Calculated properties

Calculations on the (100) facet of tetragonal Sr2Pd4P3 (I-4m2) (6.3 Å thick film) with HISS (remark: doubtful: it includes the strain energy of another functional's geometry) yield a specific surface energy of 1.1 J m-2. With HSE06, we obtain for the neutral Pb_{i} defect in triclinic Pb3SSe2 (P-1) (supercell size: 24 atoms, reference: pure elements) (remark: doubtful: it includes the strain energy of another functional's geometry) an E_f of 2.7 eV. Calculations on a (101) film of MgTi2Ir2 (about 11 Å thick (on the ordered crystal's own axes), with Rh for the outermost Ir) with PBEsol yield a work function φ of 3.8 eV. Calculations on the (010) facet of monoclinic SrScCuTe3 (P21/m) (8.4 Å thick film) with r²SCAN+rVV10 yield a VBM depth below vacuum of 5.0 eV. Calculations on the (100) facet of orthorhombic CoPSe (cobalt phosphoselenide) (Pca21) (11.0 Å thick film) with PBEsol yield an electron affinity of 4.9 eV. With r²SCAN, we obtain for the neutral V_{Cu} defect (site 2 of 3) in tetragonal Sr2Cu4AlGe3 (P-4m2) (30-atom supercell) an average outward movement of the atoms coordinating the defect site of 0.003 Å and a largest displacement of a host atom of 0.120 Å. With vdW-DF3-opt1, we obtain for zinc-blende MgSe (F-43m) a conduction-band effective mass of 0.19 m_0. With r²SCAN, we obtain for the neutral Pd_{Zr} defect in orthorhombic ZrPdSi (Pnma) (24-atom supercell) an average outward movement of the atoms coordinating the defect site of -0.024 Å and a largest displacement of a host atom of 0.092 Å. Calculations on the (100) facet of monoclinic Ba2OHI (C2/m) (6.1 Å thick film) with HISS yield a VBM depth below vacuum of 5.9 eV. With r²SCAN, we obtain for the (110) facet of orthorhombic Pd3Te2 (Cmcm) (14.8 Å thick film) a specific surface energy of 0.7 J m-2. With r²SCAN, we obtain for Ge substituting for Sn in SnTi3O7 (P21/m) (1 in 4) a calculated maximum gap around the Fermi energy of 1.734 eV and a calculated occupied-unoccupied gap of 1.734 eV. With HSE06, we obtain for the neutral V_{Si} defect (3-fold site) in monoclinic ScCoTiSi2 (C2/m) (supercell size: 30 atoms, reference: pure elements) (remark: doubtful: it includes the strain energy of another functional's geometry) an E_f of 3.9 eV. With vdW-DF, we obtain for Sn substituting for Si in ZrNi2Si2 (I4/mmm) (1 in 10) (remark: doubtful: it includes the strain energy of another functional's geometry) a substitution energy E_sub of 2.0 eV. With r²SCAN, we obtain for La2Pd2Zn (C2/m) a calculated energy band gap of 0.0 eV. Calculations on the neutral H_{i} defect in trigonal Ca3Cu2Zn2P4 (P-3m1) (44-atom supercell) with HSE06 yield a calculated maximum gap around the Fermi energy of 0.652 eV and a calculated occupied-unoccupied gap of 0.000 eV. With r²SCAN, we obtain for the (11-20) surface of Au3In3Sn (R-3) (8.2 Å film) (remark: doubtful) a density of states within about 0.2 eV of the Fermi energy of 0.364 states/eV per atom.